| Compound | Space group | System | Theory | Remark | Surface energy γ [J m-2] |
|---|---|---|---|---|---|
| (11-20)-oriented ZnCdMgSe$_3$ surface | P3m1 | 10.4 Å film | PET-OMAD-S (machine-learned potential) | - | 0.37 |
| (110)-oriented LaOH surface | F-43m | 9.9 Å film | DFT (PBEsol) | - | 0.80 |
| (100)-oriented PtFe surface | C2/m | 8.6 Å film | CHGNet 0.3.0 (machine-learned potential) | - | 0.68 |
| (001)-oriented Mo$_2$Sc$_2$C$_3$ surface | C2/m | 15.5 Å film | DFT (r2SCAN) | - | 2.08 |
| (100)-oriented Pt$_7$MnGe$_2$ surface | I4/mmm | 3.9 Å film | MACE-MPA-0 (machine-learned potential) | - | 1.57 |
| (100)-oriented Hf$_5$C$_4$N surface | C2/m | 14.1 Å film | hybrid DFT (HSE06) | doubtful: it includes the strain energy of another functional's geometry | 4.39 |
| (0001)-oriented AlCuW surface | P3$_1$12 | 10.6 Å film | DFT-LDA | doubtful: it includes the strain energy of another functional's geometry | 2.12 |
| (010)-oriented Ti$_2$Ga$_2$O$_7$ surface | P2$_1$/c | 9.8 Å film | hybrid DFT (HSE06) | - | 0.86 |
| (100)-oriented In$_3$Ti surface | I4/mmm | 4.2 Å film | hybrid DFT (HSE06) | doubtful: it includes the strain energy of another functional's geometry | 1.06 |
| (001)-oriented Al$_2$Ta$_3$C surface | P4$_1$32 | 7.0 Å film | MS1 | doubtful: it includes the strain energy of another functional's geometry | 2.90 |
| (101)-oriented AlHf$_4$P surface | P4/mcc | 6.1 Å film | PET-OMAD-S (machine-learned potential) | - | 1.94 |
| (11-20)-oriented ZnCd$_3$S$_4$ surface | R3m | 10.1 Å film | DFT (PBEsol) | - | 0.40 |